* alpha-Ge, substitutional tellurium, q = +2: r2SCAN Te–Ge distance to the 4 nearest Ge neighbors 2.72 Å, harmonic tellurium–germanium stretch constant for the 4 closest germanium atoms 3.5 eV/Å²